Simulation summary

| compound | space group | theory | CIELAB lightness | a* | CIE b* | CIELAB chroma |
|---|---|---|---|---|---|---|
| Y2RuPdC | P4/mmm, no. 123 | r²SCAN | 71 | 6 | 4 | 7 |